Simulation summary

formula & space group & case & functional & remark & result & observed \\
\hline
In4GaB2As7 & Imm2 & - & HSEsol & - & calculated band gap 0.42 eV & - \\
GaAl3BAs5 & R3m & R3m order with 29% unlike pairs & HSE06 hybrid DFT & - & energy relative to the R3m order with 14% unlike pairs 6.927 meV/atom & - \\
CdAlPTe & R3m & - & GGA-PBEsol & - & energy of formation -0.31 eV per atom & - \\
4H-SnS2 & P63mc & -1% uniaxial strain along [11-20] & DD-r2SCANH & - & onset of strong absorption (10 per μm) 3.526 eV; reflectance at 589 nm 20.94 %; refractive index at 589 nm 2.687; extinction coefficient at 589 nm 0.000; refractive index at 193 nm 3.253; extinction coefficient at 193 nm 1.640 & unstrained SnS2 (P-3m1): refractive index = 2.16 (along c) \\
Ni3Sb2 & Ibam & - & GGA-PBEsol & without LO-TO splitting & top optical phonon 315 cm⁻¹ & - \\
Co2AgNi5 & P2 & (001) plane strained biaxially by +1.5% & GGA-PBEsol & - & volume 11.4 Å³ per atom & - \\
calcium hexaboride & Pm-3m & - & r2SCAN meta-GGA & - & lattice constant a 4.137 Å; density 2.461 g/cm³; mean distance to the nearest neighbour 1.867 Å & a = 4.154 Å (D2_1), density = 2.45 g/cm³ \\
BiNS2F6 & Cmmm & - & EV93 & - & calculated band gap 2.23 eV & - \\
Mg2SnZnO4 & P2/m & under 4 GPa & TM & doubtful & hole mass (harmonic mean over directions) 0.915 m_e & - \\
Ga4GeSe3 & P2/c & - & r2SCAN meta-GGA & - & energy of formation -0.26 eV per atom & - \\
PtNi2 & P-3m1 & - & PBEsol+DMFT & - & largest lasting moment of a d shell in the paramagnet 0.424 μB; largest instantaneous moment of a d shell 1.056 μB; mass enhancement of the quasiparticles 2.352 & - \\
In5As3S3 & Pmm2 & (010) plane strained biaxially by +1.2% & HSE06 hybrid DFT & - & longest distance from S to its first shell of neighbours 2.570 Å; strain normal to the (010) plane -0.507 % & - \\
Sc2AgZn & Pmma & +1.5% (001) biaxial strain, out-of-plane dimension fixed & r2SCAN meta-GGA & - & density of states within about 0.2 eV of the Fermi level 0.735 states/eV per atom; energy relative to the unstrained cell 5.012 meV/atom; mean in-plane stress, positive in tension 2.789 GPa & - \\
TaRu5CoAl5 & I-4m2 & - & OFR2 & doubtful: it includes the strain energy of another functional's geometry & energy of formation -0.67 eV per atom & - \\
AlIn4Sb3As2 & R3m & - & SCAN & - & calculated band gap 0.00 eV & - \\
MgZr2Pt9 & P4/mmm & - & r2SCAN meta-GGA & - & density of states within about 0.4 eV of the Fermi level 0.518 states/eV per atom & - \\